First-principles data

PET-MAD-S 1.6 (machine-learned potential) run on orthorhombic RhSr₂PbO₅ [Immm, no. 71] finished: modulus of rigidity (Hill average) = 38.00 GPa, isotropic Young's modulus in the Voigt–Reuss–Hill (VRH) scheme = 102.6 GPa, Hill-averaged Poisson ratio = 0.350, isotropic aggregate VP = 4.828 km/s, transverse sound velocity vt of the polycrystalline aggregate = 2.317 km/s, Debye temperature ΘD from the average sound velocity = 316.4 K
PET-OMat-S (machine-learned potential) run on trigonal ZrCaTeO₆ [P312, no. 149] finished: modulus of rigidity (Hill average) = 43.44 GPa, isotropic Young's modulus in the Voigt–Reuss–Hill (VRH) scheme = 112.3 GPa, C11 = 212.9 GPa, C12 = 105.8 GPa, C13 = 45.62 GPa, C33 = 94.09 GPa
SevenNet-l3i5 (machine-learned potential) run on Co2BC [P-6m2] finished: modulus of rigidity (Hill average) = 118.1 GPa, isotropic Young's modulus in the Voigt–Reuss–Hill (VRH) scheme = 325.1 GPa, C11 = 523.6 GPa, C12 = 369.8 GPa, C13 = 372.4 GPa, C33 = 701.6 GPa
r2SCAN meta-GGA run on trigonal Mg₃Hg₃SSe₅ [P3m1, no. 156] finished: modulus of rigidity (Hill average) = 15.45 GPa, isotropic Young's modulus in the Voigt–Reuss–Hill (VRH) scheme = 42.11 GPa, C11 = 73.10 GPa, C12 = 43.40 GPa, C13 = 36.43 GPa
MACE-MPA-0 (machine-learned potential) run on Mo2GaC [C2/m] finished: modulus of rigidity (Hill average) = 58.51 GPa, isotropic Young's modulus in the Voigt–Reuss–Hill (VRH) scheme = 156.5 GPa, relative total energy (P63/mmc phase taken as zero) = 50.22 meV atom⁻¹, Hill-averaged Poisson ratio = 0.337, isotropic aggregate VP = 5.305 km/s, transverse sound velocity vt of the polycrystalline aggregate = 2.630 km/s
PET-OMat-S (machine-learned potential) run on tetragonal Al₂LiAgTe₄ [I4̄, no. 82] finished: modulus of rigidity (Hill average) = 14.68 GPa, isotropic Young's modulus in the Voigt–Reuss–Hill (VRH) scheme = 38.49 GPa, C11 = 47.24 GPa, C12 = 27.02 GPa, C13 = 28.32 GPa, C33 = 44.29 GPa
SevenNet-l3i5 (machine-learned potential) run on tetragonal Mg₄Sr₄Ba [I4/mmm, no. 139] (remark: doubtful: it relaxed to a cell whose proportions differ from the given one's by over 8%) finished: modulus of rigidity (Hill average) = 6.18 GPa, isotropic Young's modulus in the Voigt–Reuss–Hill (VRH) scheme = 16.38 GPa, C11 = 17.72 GPa, C12 = 13.99 GPa, C13 = 14.20 GPa, C33 = 22.08 GPa
MACE-MPA-0 (machine-learned potential) run on hexagonal CuAu₃ [P6₃/mmc, no. 194] finished: modulus of rigidity (Hill average) = 22.73 GPa, isotropic Young's modulus in the Voigt–Reuss–Hill (VRH) scheme = 64.63 GPa, relative total energy (Pm3̄m phase taken as zero) = 3.84 meV atom⁻¹, Hill-averaged Poisson ratio = 0.421, isotropic aggregate VP = 3.214 km/s, transverse sound velocity vt of the polycrystalline aggregate = 1.184 km/s
PET-OMat-S (machine-learned potential) run on rhombohedral CSi₅ [R32, no. 155] finished: modulus of rigidity (Hill average) = 63.76 GPa, isotropic Young's modulus in the Voigt–Reuss–Hill (VRH) scheme = 158.8 GPa, C11 = 200.5 GPa, C12 = 70.92 GPa, C13 = 39.02 GPa, C33 = 234.2 GPa
PET-OMat-S (machine-learned potential) run on cubic Ni₇V [Fm3̄m, no. 225] finished: modulus of rigidity (Hill average) = 92.10 GPa, isotropic Young's modulus in the Voigt–Reuss–Hill (VRH) scheme = 239.8 GPa, C11 = 275.6 GPa, C12 = 164.8 GPa, C44 = 129.4 GPa, Hill-averaged Poisson ratio = 0.302
MACE-MPA-0 (machine-learned potential) run on hexagonal Zn₄In₆Sr [P6̄m2, no. 187] finished: modulus of rigidity (Hill average) = 7.81 GPa, isotropic Young's modulus in the Voigt–Reuss–Hill (VRH) scheme = 21.90 GPa, C11 = 47.83 GPa, C12 = 34.51 GPa, C13 = 31.64 GPa, C33 = 47.00 GPa
DFT (PBEsol) run on cubic ordered RbMg₀.₅Zn₀.₅F₃ [Fm3̄m, no. 225] finished: modulus of rigidity (Hill average) = 40.63 GPa, isotropic Young's modulus in the Voigt–Reuss–Hill (VRH) scheme = 103.4 GPa, C11 = 124.7 GPa, C12 = 51.10 GPa, C44 = 43.41 GPa
MACE-MPA-0 (machine-learned potential) run on Co4PdNi [P-6m2] finished: modulus of rigidity (Hill average) = 88.46 GPa, isotropic Young's modulus in the Voigt–Reuss–Hill (VRH) scheme = 229.9 GPa, C11 = 325.1 GPa, C12 = 151.5 GPa, C13 = 101.8 GPa, C33 = 358.1 GPa
PET-OMat-S (machine-learned potential) run on Rh2MnIn [P4/mmm] finished: modulus of rigidity (Hill average) = 68.08 GPa, isotropic Young's modulus in the Voigt–Reuss–Hill (VRH) scheme = 177.8 GPa, C11 = 210.6 GPa, C12 = 131.7 GPa, C13 = 117.1 GPa, C33 = 220.5 GPa
SevenNet-l3i5+D3(BJ) (machine-learned potential) run on orthorhombic PdCs₂Te₂ [Immm, no. 71] finished: modulus of rigidity (Hill average) = 6.87 GPa, isotropic Young's modulus in the Voigt–Reuss–Hill (VRH) scheme = 18.77 GPa, Hill-averaged Poisson ratio = 0.365, isotropic aggregate VP = 2.417 km/s, transverse sound velocity vt of the polycrystalline aggregate = 1.114 km/s, Debye temperature ΘD from the average sound velocity = 111.5 K
PET-OMat-S (machine-learned potential) run on monoclinic Co₂Ni₁₃ [C2/m, no. 12] finished: modulus of rigidity (Hill average) = 97.58 GPa, isotropic Young's modulus in the Voigt–Reuss–Hill (VRH) scheme = 251.6 GPa, Hill-averaged Poisson ratio = 0.289, isotropic aggregate VP = 6.031 km/s, transverse sound velocity vt of the polycrystalline aggregate = 3.283 km/s, Debye temperature ΘD from the average sound velocity = 493.7 K
PET-OMat-S (machine-learned potential) run on rhombohedral NiCo₂Si₂ [R3m, no. 160] finished: modulus of rigidity (Hill average) = 69.51 GPa, isotropic Young's modulus in the Voigt–Reuss–Hill (VRH) scheme = 186.4 GPa, C11 = 382.0 GPa, C12 = 172.1 GPa, C13 = 108.2 GPa, C33 = 266.1 GPa
SevenNet-0 (machine-learned potential) run on cubic TiSnBr₆ [Fm3̄m, no. 225] finished: modulus of rigidity (Hill average) = 8.75 GPa, isotropic Young's modulus in the Voigt–Reuss–Hill (VRH) scheme = 23.70 GPa, C11 = 56.98 GPa, C12 = 12.14 GPa, C44 = 4.09 GPa, Hill-averaged Poisson ratio = 0.354
DFT (PBEsol) run on trigonal Y₂Se₃ [P3̄m1, no. 164] finished: modulus of rigidity (Hill average) = 14.50 GPa, isotropic Young's modulus in the Voigt–Reuss–Hill (VRH) scheme = 40.29 GPa, C11 = 78.64 GPa, C12 = 55.30 GPa, C13 = 53.03 GPa
r2SCAN meta-GGA run on AgTlSiSe4 [I-4] finished: modulus of rigidity (Hill average) = 16.68 GPa, isotropic Young's modulus in the Voigt–Reuss–Hill (VRH) scheme = 42.48 GPa, C11 = 46.82 GPa, C12 = 24.31 GPa, C13 = 24.08 GPa
EAM (force field) run on Pt3PdNi4 [P4mm] finished: modulus of rigidity (Hill average) = 56.95 GPa, isotropic Young's modulus in the Voigt–Reuss–Hill (VRH) scheme = 156.1 GPa, C11 = 291.2 GPa, C12 = 142.5 GPa, C13 = 181.3 GPa, C33 = 221.1 GPa
SevenNet-0 (machine-learned potential) run on Zr3Ni2Cu [P4/mmm] finished: modulus of rigidity (Hill average) = 12.10 GPa, isotropic Young's modulus in the Voigt–Reuss–Hill (VRH) scheme = 35.06 GPa, C11 = 117.8 GPa, C12 = 108.4 GPa, C13 = 117.9 GPa, C33 = 145.9 GPa
DFT (PBEsol) run on monoclinic CuAuCs₂Te₂ [C2/m, no. 12] finished: modulus of rigidity (Hill average) = 4.58 GPa, isotropic Young's modulus in the Voigt–Reuss–Hill (VRH) scheme = 12.25 GPa, Hill-averaged Poisson ratio = 0.339, isotropic aggregate VP = 1.904 km/s, transverse sound velocity vt of the polycrystalline aggregate = 0.941 km/s
SOGGA run on rhombohedral ordered Hg₀.₂₅Cd₀.₇₅S₀.₇₅Te₀.₂₅ [R3m, no. 160] finished: modulus of rigidity (Hill average) = 14.59 GPa, isotropic Young's modulus in the Voigt–Reuss–Hill (VRH) scheme = 40.25 GPa, C11 = 80.42 GPa, C12 = 45.46 GPa, C13 = 40.75 GPa, C33 = 86.90 GPa